compound  space group  method  remark  result
rhombohedral Mn2ZrSnO6  #146  r2SCAN+U  -  electron mass m* in the basal (ab) plane 0.37 mₑ; effective electron mass in the c direction 0.49 mₑ
orthorhombic La2Ir  #62  r²SCAN  -  imaginary dielectric function ε_2 (interband only) at 3 eV 12; imaginary dielectric function ε_2 (interband only) at 5 eV 8.4
Hf3Au2Ga4  C2/m  r²SCAN  -  average volume of hafnium atoms by Bader partitioning 15.0 Å^3; average volume of gold atoms by Bader partitioning 23.1 Å^3; average volume of gallium atoms by Bader partitioning 16.7 Å^3
orthorhombic ZrAgSn  #62  r²SCAN  -  N_4d(E_F) of Zr in states/(eV·Zr atom) 0.90; N_4d(E_F) of Ag in states/(eV·Ag atom) 0.045; N_5s(E_F) of Sn in states/(eV·Sn atom) 0.009; N_5p(E_F) of Sn in states/(eV·Sn atom) 0.087
Rb2NaCo(CN)6  P21/c  r2SCAN + spin-orbit coupling  -  hole-band spin splitting 0.00 meV; linear spin-splitting coefficient for holes 0.00 eV Å; spin splitting of the conduction band 0.00 meV; conduction-band spin-splitting coefficient α 0.00 eV Å
rhombohedral Y3Ag3HfTe8  #166  r2SCAN+rVV10  -  energy above hull (E_hull) 71 meV/atom; E_coh per atom 4.28 eV per atom; crystal density 6.58 g/cm^3; E_form (SOC) -0.983 eV per atom
orthorhombic Cu3CrTe2S2  #35  r²SCAN  metallic, and in good metals electrons carry most of the heat  Pugh's ductility index (B/G) 1.98; longitudinal elastic wave velocity (v_l) 3.50 km/s; transverse sound velocity 1.92 km/s; average sound velocity 2.14 km/s; θ_D 226 K; minimum lattice contribution to the thermal conductivity 0.51 W/(m K)
monoclinic RhPd2Pt2  #12  r²SCAN  -  magnitude of the Rh spin magnetic moment with spin-orbit coupling 1.04 Bohr magnetons; magnitude of the Pd spin magnetic moment with spin-orbit coupling 0.32 Bohr magnetons; magnitude of the Pt spin magnetic moment with spin-orbit coupling 0.36 Bohr magnetons; total spin moment M_spin with spin–orbit coupling (SOC) 2.31 μB per formula unit
monoclinic Li6Hf2O7  #15  r²SCAN  -  splitting of the top two valence bands 0.01 eV
orthorhombic BaSrAuGeSi2  #69  r²SCAN  -  C11 156 GPa; C12 24.1 GPa; C13 36.3 GPa; C22 101 GPa; C23 23.8 GPa; C33 155 GPa
monoclinic In2Zr3Te6  #12  r2SCAN+rVV10  -  5s orbital population per In atom (occupied states) 1.8; DOS-weighted average of E − E_F over occupied In 5s states -4.43 eV; 5p orbital population per In atom (occupied states) 1.2; 4d orbital population per Zr atom (occupied states) 3.0; DOS-weighted average of E − E_F over occupied Zr 4d states -2.90 eV; 5s orbital population per Te atom (occupied states) 1.7
rhombohedral InVF2  #166  r2SCAN+U+rVV10  -  largest sphere-integrated spin magnetic moment 2.27 Bohr magnetons